bixbyite In2O3 [Ia-3, no. 206], defect pair of Hf incorporated on the In sublattice and an O-site vacancy, on In bonded to 6 O at 2.19 Å on average, magnetization 1 μB per cell at charge +2 and 0 μB per cell at charge +1 / DD-r²SCAN (remark: the pair isn't bound at some charges; the host also self-traps holes; such barriers missed their lab check, and real ones can be far lower) / classical activation energy for hole capture at charge +1, from the CC diagram 1.08 eV
oxygen-vacancy–hydrogen complex near the interface of an amorphous HfO2 film on amorphous Al2O3, 0.9 Å into the a-Al2O3 from interface 1 / hybrid DFT (HSE06) (remark: one site in one model; a lower structure may be missing; not checked against measurements) / E_reaction (passivation, H2 reservoir) at E_F = E_midgap of amorphous HfO2, negative for exothermic -0.44 eV
amorphous In-Ga-Zn-O (In:Ga:Zn = 2:3:1), O atom (of a hydroxyl; neighbours Ga at 1.91 Å (which has 5 O), In at 2.37 Å (6 O); H at 0.974 Å; 0.97 Å from the defect) at interstitial H (charge +1; as a hydroxyl; nearest metals Ga at 2.3 Å, Ga at 2.6 Å, In at 2.6 Å, In at 3.0 Å and Ga at 3.0 Å) / LAK on r²SCAN geometries (remark: such values missed their lab check; a learned potential made the glass; the sign means little, as η is near 1) / C_Q (e²qQ/h) of ¹⁷O 6.15 MHz / EFG asymmetry parameter η 0.97
bare GaN(10-10), C atom (in CH3Al; bonded to 3 H and Al) of reacted AlMe3 (split into CH3Al (on Ga and N) and 2 × CH3 (on Ga)), coverage 1.01 per nm² / PBEsol ΔSCF on r²SCAN+rVV10 geometries (remark: not checked against measurements; other products may be lower) / ΔE_B(C 1s) relative to gaseous Me3Al (reference C bound to 3 H and Al) -0.26 eV
reconstructed a-Al2O3 surface with F, one impact of a neutral 25 eV Ar atom, normally incident, aimed 1.32 Å from F at height 0.7 Å and 1.45 Å from Al at depth 0.5 Å, substrate temperature 0 K, depths relative to the highest substrate atom, negative above it / r²SCAN molecular dynamics (remark: one trajectory, not a mean; a learned potential made the glass) / projectile's kinetic energy 37 fs into the simulation 9.52 eV / projectile's kinetic energy 42.1 fs into the simulation 6.24 eV / projectile's kinetic energy 72.7 fs into the simulation 2.41 eV / projectile's kinetic energy 108.1 fs into the simulation 3.23 eV / projectile's kinetic energy 122.8 fs into the simulation 3.60 eV / projectile's kinetic energy 153.3 fs into the simulation 3.82 eV
SiClN(CH3)2(a) → N(CH3)2(a) + SiCl(a), Ti5Si3(0001), Si/Ti termination / harmonic transition-state theory on RPBE//rev-vdW-DF2 (remark: the program warned about an electronic state) / log10(k_1/s⁻¹), forward step, T = 200 °C 1.3 / log10(k_1/s⁻¹), forward step, T = 300 °C 3.5 / log10(k_1/s⁻¹), forward step, T = 400 °C 5.1 / log10 of the reverse rate constant in s⁻¹ at 300 °C, per site at unit coverages 6.9
wurtzite ZnO [P63mc], P on O's site, net spin 1 μB at charge +6 and 0 μB at charge +5 / hybrid DFT (HSE06) (remark: it has rearranged away from the named sites; the same atoms are lower as another defect; an unsure charge correction; one vibration describes it poorly; such barriers missed their lab check, and real ones can be far lower) / activation barrier for capture of an electron at charge +6, Marcus model 0.47 eV / classical activation energy for hole capture at charge +5, from the CC diagram 0.27 eV / Marcus activation energy for hole capture by the defect in charge state +5 0.24 eV
the reactant complex of the gas-phase insertion AlF3 + SiHCl → Al(SiHClF)F2, singlet / ωB97X-D3(BJ) / length of the Al–F bond that is cleaved in the reaction 1.79 angstrom / MBO of the Al–F bond that breaks in the reaction 0.63 / r_Al–Si (bond formed during the reaction) 2.98 angstrom / MBO(Al–Si) for the bond formed during the reaction 0.04 / r_Si–F (bond formed during the reaction) 1.87 angstrom / MBO(Si–F) for the bond formed during the reaction 0.53
zircon-type HfSiO4, defect pair of La incorporated on the Hf sublattice and Ti incorporated on the Hf sublattice, +1 charge state, S = 1, near-C1 symmetry / r²SCAN on HSE06 geometries / total net spin on hafnium atoms -0.04 electrons / total net spin on lanthanum atoms 0.01 electrons / total net spin on oxygen atoms 2.06 electrons / total net spin on silicon atoms -0.03 electrons / total net spin on titanium atoms -0.01 electrons
amorphous oxide of Ga and Zn in the atomic ratio 2:1, Ga atom (with a share of the trapped electrons; neighbours O at 1.84, 1.86 and 2.03 Å; nearest metal Ga at 2.37 Å; 1.58 Å from the defect) at an O vacancy (charge 0; the missing O was bonded to 3 Ga; nearest metals Ga at 1.6 Å, Ga at 1.7 Å, Zn at 3.4 Å, Zn at 3.4 Å and Ga at 3.5 Å) / r²SCAN ΔSCF (remark: not checked against measurements; a learned potential made the glass; includes a lasting rearrangement of the glass) / Ga 2p core-level binding energy shift relative to the Ga average in the defect-free film -0.29 eV
[MoO2(C2HO4)2(H2O)](aq), distorted octahedral, singlet, ligand bound by 3 carboxyl O, protonated at carboxyl O ×2; ligand, in any protonation state: oxalate / ωB97M-V/SMD//B3LYP-D4 with no outer waters / HOMO level -10.839 eV / lowest unoccupied MO energy (orbital may be spatially diffuse) -0.860 eV / continuum-model energy of solvation -104.8 kJ/mol / dipole moment μ 9.52 D
gaseous Zr(CH2tBu)Cl3, name: trichloro(neopentyl)zirconium / binary-encounter-Bethe (BEB) theory on G0W0 levels//ωB97X-D3(BJ) (remark: not checked against measurements) / Maxwellian-averaged ionization rate coefficient at an electron temperature of 2 eV 5.1e-16 m³/s / Maxwellian-averaged ionization rate coefficient at an electron temperature of 3 eV 5e-15 m³/s / Maxwellian-averaged ionization rate coefficient at an electron temperature of 5 eV 3.7e-14 m³/s / Maxwellian-averaged ionization rate coefficient at an electron temperature of 10 eV 2e-13 m³/s
a-HfF4, reaction Hf(Me2amd)2* + F* + H(Me2amd)(g) → Hf(Me2amd)3* + HF(g) (Me2amd = N,N'-dimethylacetamidinate) at a top Hf atom (originally bonded to 6 F), 1.39 nm² supercell / r²SCAN+rVV10 (remark: not checked against measurements; a state may be metastable; one site of one small amorphous model) / reaction energy of the ligand uptake step 1.10 eV
amorphous oxide of In and Zn in the atomic ratio 2:1, O atom (bonded to 2 In and 2 Zn; 3.67 Å from the defect) at an O vacancy (charge 0; the missing O was bonded to 3 In and 1 Zn; nearest metals In at 2.0 Å, In at 2.1 Å, In at 2.5 Å, Zn at 2.8 Å and In at 3.0 Å) / HSE06 on r²SCAN geometries (remark: such values missed their lab check; a learned potential made the glass; it may ionize in a larger cell) / C_Q (e²qQ/h) of ¹⁷O -2.39 MHz
Al/Au(100) (single adatom) / transition-state theory on PBEsol with r²SCAN+rVV10's prefactor (remark: the same calculation in r2SCAN+rVV10 missed its lab check on barriers; the prefactor is assumed, and may be tenfold off) / site-exchange rate per path with a top-layer atom, 25 °C 2e+10 s⁻¹ / site-exchange rate per path with a top-layer atom, 100 °C 6.5e+10 s⁻¹ / site-exchange rate per path with a top-layer atom, 250 °C 2.5e+11 s⁻¹
HF/H3PO4-induced Si–O scission in Si(OSiH3)3-OSiH3 (a cluster mimicking SiO2) in aqueous medium, reactants plus 3 explicit H2O, preformed etchant complex conc. 1 M, associative mechanism / ωB97M-V/SMD//B3LYP-D4 (remark: this method missed its lab check) / ΔG‡ at 25 °C (maximum rise in G from the reactants or any prior minimum) 70.3 kJ/mol / base-10 logarithm of the per-bond Eyring rate in s⁻¹ at 25 °C and a pre-associated etchant concentration of 1 mol L⁻¹ 0.5